Calculated properties

- an isolated pair of neutral Cl and Zn atoms, lowest electronic state found, relative to the separate atoms: scalar-relativistic r2SCAN (remark: not checked against measurements) interaction energy at a separation of 0.2 Å 9613.5 eV, interaction energy at a separation of 0.25 Å 5979.2 eV, interaction energy at a separation of 0.3 Å 3855.8 eV, interaction energy at a separation of 0.35 Å 2591.3 eV, interaction energy at a separation of 0.4 Å 1817.8 eV, interaction energy at a separation of 0.45 Å 1325.4 eV
- single gas-phase pair of neutral Mg and Ba atoms, lowest electronic state found, relative to the separate atoms: scalar-relativistic ωB97M-V (remark: not checked against measurements) interaction energy at a separation of 1.8 Å 10.67 eV, interaction energy at a separation of 2 Å 6.365 eV, interaction energy at a separation of 2.2 Å 4.065 eV, interaction energy at a separation of 2.4 Å 2.771 eV, interaction energy at a separation of 2.6 Å 2.039 eV, interaction energy at a separation of 2.8 Å 1.424 eV
- single gas-phase pair of neutral Cu and Lu atoms, lowest electronic state found, relative to the separate atoms: scalar-relativistic PBE0 (remark: not checked against measurements) interaction energy at a separation of 0.8 Å 397.0 eV, interaction energy at a separation of 0.9 Å 231.3 eV, interaction energy at a separation of 1 Å 139.4 eV, interaction energy at a separation of 1.1 Å 85.40 eV, interaction energy at a separation of 1.2 Å 52.64 eV, interaction energy at a separation of 1.3 Å 32.55 eV
- single gas-phase pair of neutral Sr and In atoms, lowest electronic state found, relative to the separate atoms: scalar-relativistic PBE0 (remark: not checked against measurements) interaction energy at a separation of 2.2 Å 3.088 eV, interaction energy at a separation of 2.4 Å 1.334 eV, interaction energy at a separation of 2.6 Å 0.419 eV, interaction energy at a separation of 2.8 Å 0.006 eV